{"compound": "reaction MoCp(CO)2(NO)* → Mo(cyclo[CCHCHCHCH])(CO)2(NO)* + H* on Mo(321) precovered with 1.8 (Cp) per nm²", "system": "slab cell with a surface area of 1.67 nm²", "method": "harmonic transition-state theory on r2SCAN+rVV10//rev-vdW-DF2", "remark": "the same calculation in rev-vdW-DF2 missed its lab check on clean surfaces' barriers; may be too fast, as any rise to the separated fragments isn't counted", "base-10 logarithm of the reaction probability per incident gas molecule at 300 °C, if not blocked by the layer": 0.0}
{"compound": "the reaction HCOOH* → COOH* + H* on Ru(0001) precovered with 1.3 cod per nm²", "system": "1.59 nm² cell, cod: 1,5-cyclooctadiene", "method": "harmonic transition-state theory on rev-vdW-DF2", "remark": "this method missed its lab check on clean surfaces' barriers; any barrier to entering the layer is left out", "base-10 logarithm of the reaction probability per incident gas molecule at 300 °C, if not blocked by the layer": -0.1}
{"compound": "Rh(CH2CHCH2)3(a) → Rh(CH2CHCH2)2(a) + CH2CHCH2(a) on oxygen-precovered rhodium (211) at 7.9 O nm⁻²", "system": "slab cell with a surface area of 1.78 nm²", "method": "harmonic transition-state theory on RPBE//rev-vdW-DF2", "remark": "may be too fast, as any rise to the separated fragments isn't counted", "base-10 logarithm of the reaction probability per incident gas molecule at 300 °C, if not blocked by the layer": -15.9}
{"compound": "surface reaction BH2OC(CH3)(CHC(CH3)(O))_ads → acac_ads + BH2_ads on Ir(100)", "system": "acac: acetylacetonate", "method": "harmonic transition-state theory on RPBE//rev-vdW-DF2", "remark": "the barrier may be far too high, as the path may not begin at the reactant's lowest pose; a reactant or product has no intact minimum; further bonds break past the saddle", "log10 of the reaction probability per gas-surface collision at 300 °C": -12.0}